First-principles data

Calculations on the tantalum-nitrogen pair (Ta_Hf–N_O) in ferroelectric orthorhombic HfO2 (charge +1, spin 1/2, on the O site with 3 Hf at a mean 2.10 Å, about C1 symmetry, nucleus: Ta with 1 N at 2.00 Å and 6 O at 2.02 to 2.15 Å, part of the defect, 2.0 Å from the atom with the most spin) with r2SCAN on HSE06 geometries (remark: the electron may be partly the host's own) yield a N↑ − N↓ in the atom's Voronoi cell of -0.013 electrons.

Calculations on the magnesium-gallium pair (Mg_Si–Ga_Si) in 4H-SiC (4H polytype, charge -1, spin 1, on the hexagonal site of Si and the quasi-cubic site of Si, about C1 symmetry, nucleus: C with 2 Si at 1.81 to 1.82 Å, 1 Ga at 1.98 Å and 1 Mg at 2.11 Å, with the most spin) with r2SCAN on HSE06 geometries (remark: the ground state is unsure) yield a N↑ − N↓ in the atom's Voronoi cell of 0.542 electrons.

With PBEsol on HSE06 geometries, we obtain for the yttrium-yttrium pair (Y_Zr–Y_Zr) in ordered Hf0.5Zr0.5O2 (space group #7) (polar orthorhombic phase, Hf and Zr in alternate (001) planes, charge -1, spin 1/2, about C1 symmetry, nucleus: Y with 7 O at 2.16 to 2.35 Å, part of the defect, 4.43 Å from the atom with the most spin) (remark: this charge is never the stable one) a N↑ − N↓ in the atom's Voronoi cell of 0.001 electrons.